| Formula | Symmetry | System | Theory | Remark | Result |
|---|---|---|---|---|---|
| gaseous Cu(OH) | - | name: hydroxocopper | binary-encounter-Bethe (BEB) theory on Hartree-Fock orbitals with an ωB97M-V threshold | not checked against measurements; Hartree-Fock's electronic state may differ from DFT's | peak total electron-impact ionization cross section 5.43 Å²; electron energy at the peak of the ionization cross section 114 eV |
| amorphous In-Ga-Zn oxide (In:Ga:Zn = 5:1:3) | - | O atom (bonded to 4 In at 2.10 to 2.36 Å), defect-free, quenched sample 3 | r²SCAN with semicore states | such values missed their lab check; a learned potential made the glass | quadrupole coupling C_Q of ¹⁷O 2.78 MHz |
| V_O near the a-HfO2/a-InGa3Zn2O8 interface | - | 0.9 Å into the amorphous HfO2 from interface 2, total charge +2, reaction: H in the O vacancy + H on a nearby anion → the vacancy + H2 | HSE06 + transition-state theory with a kT/h prefactor | one path at one site in one model; not checked against measurements | log10 of the zero-point-corrected forward rate per second (at 125 °C) -6.9; log10 of the zero-point-corrected forward rate per second (at 400 °C) 1.4; log10 of the zero-point-corrected reverse rate per second (at 125 °C) 8.9; log10 of the zero-point-corrected reverse rate per second (at 400 °C) 10.8 |
| gaseous SnF4(OH2) | - | name: aquatetrafluorotin | binary-encounter-Bethe (BEB) theory on Hartree-Fock orbitals with an ωB97M-V threshold | not checked against measurements; its ionization threshold is unsure | total electron-impact ionization cross section at 200 eV 7.74 Å²; total electron-impact ionization cross section at 500 eV 5.13 Å²; total electron-impact ionization cross section at 1000 eV 3.27 Å² |
| IrH2Cl2 → IrHCl2 + H (gas phase) | - | - | r²SCAN-D4//ωB97X-D3(BJ) | not checked against measurements | bond dissociation energy at 0 K 2.74 eV |
| α-quartz SiO2(0001) with 9.7 geminal silanols per nm² | - | etch step (*O)SiF3 + COF2(g) → *OCOF + SiF4(g) (COF2 breaking the last Si-O back bond; once the site has reacted with 1 HF), 1.44 nm² cell | r²SCAN+rVV10 | - | theoretical gap of the thin slab with its surface states (before the step) 6.26 eV; theoretical gap of the thin slab with its surface states (at the transition state) 6.09 eV; theoretical gap of the thin slab with its surface states (after the step, with any gaseous product gone) 6.23 eV |
| otherwise H-passivated Si(001) 2×1 strained +3.0% in plane | - | reaction Cl* + H* → HCl(g) (recombinative desorption) at the two atoms of one dimer (Si-Cl and Si-H), 2.51 nm² surface cell | r²SCAN+rVV10 | this method missed its lab check on barriers; no saddle was found | activation barrier 3.02 eV |
| gas-phase formation of AlH(CH3)2 and CH3SiH2SiH3 from Al(CH3)3 and Si2H6 via ligand exchange | - | - | ωB97X-D3(BJ) | - | reaction entropy at 298 K and 1 bar 16.4 J/(mol K); zero-point contribution to the reaction enthalpy 1.5 kJ/mol |
| body-centred cubic Mo(110) / O / body-centred cubic Mo(110) stack with O at 55.2 × 10¹⁴ cm⁻² | - | stack given from the bottom upwards, close-packed rows aligned | PBEsol | the same calculation in r2SCAN missed its lab check; an idealized interface; the parted faces rebuild; a lower structure may exist | work of separation (at the weakest cut) 1.10 J/m² |
| SiO2 on Si(001) under 1.5% biaxial tension | - | O atom (bonded to 2 Si at 1.60 to 1.62 Å with an angle of 149°; 4.3 Å from the defect's centre; 4.2 Å into the amorphous SiO2 from the interface) at interstitial H (charge -1; 5.3 Å into the amorphous SiO2 from the interface) in a stack | HSE06 | one small model of the interface | intrinsic-atomic-orbital (IAO) charge of O (ground state) -0.93 e |
| Ga interstitial in a-Ti37Al27C36 | - | inserted into the largest voids, then relaxed, average over sites | PBEsol on r²SCAN geometries | not checked against measurements; a learned potential made the glass | solution energy (against bulk Ga) 0.17 eV |
| CuAl | C2/m | Co on Al's site, the 4i Al site whose nearest neighbor is Cu at 2.43 Å, cell with β = 125° | PBEsol | - | local magnetic moment of the Co defect atom along the cell's 0.99 μB |
| InGaZnO4 (amorphous, quench rate = 3 K/ps) | - | In atom (with a share of the trapped electrons; neighbours O at 2.13, 2.16, 2.20 and 2.32 Å; nearest metal Ga at 3.11 Å; 1.41 Å from the defect) at an O vacancy (charge 0; the missing O was bonded to 3 In and 1 Zn; nearest metals In at 1.4 Å, In at 2.0 Å, In at 2.7 Å, Zn at 2.7 Å and Ga at 3.1 Å) | HSE06 on r²SCAN geometries | such values missed their lab check, which had only other elements; a learned potential made the glass; it may ionize in a larger cell | quadrupole coupling C_Q of ¹¹⁵In 187 MHz; field-gradient asymmetry η 0.63 |
| reaction Me-amd* → CH3NC(CH3)NCH2* + H* on Al/Ni-terminated NiAl(110) | - | Me-amd: N,N'-dimethylacetamidinate | harmonic transition-state theory on r²SCAN+rVV10//rev-vdW-DF2 | the same calculation in rev-vdW-DF2 missed its lab check on barriers | log10 of the forward rate constant in s⁻¹ (200 °C) 4.0; log10 of the forward rate constant in s⁻¹ (300 °C) 5.5; log10 of the forward rate constant in s⁻¹ (400 °C) 6.5; log10 of the backward rate constant in s⁻¹ (300 °C, per site at unit coverages) 5.1 |
| L12 LaPb3 | - | - | RPBE + Boltzmann transport with electron-phonon scattering | the same calculation in r2SCAN missed its lab check | phonon-limited resistivity at 295 K 24.8 μΩ cm; electron mean free path at 295 K, as ρλ over the phonon-limited resistivity 4.46 nm |
| monoclinic As2Se3 | No. 14 | boron atom occupying an arsenic lattice site, Wyckoff site 4e with 3 Se neighbors at an average distance of 2.42 Å, under the growth conditions most favorable to the defect, Δμ_B = -0.44 eV and Δμ_As = -0.29 eV relative to the elemental phases | r²SCAN+rVV10 with HSE06 band edges | a lower state may be missing; not checked against measurements | formation energy with Fermi level at valence band top (charge -1) 3.44 eV; formation energy with Fermi level at valence band top (charge -2) 4.82 eV |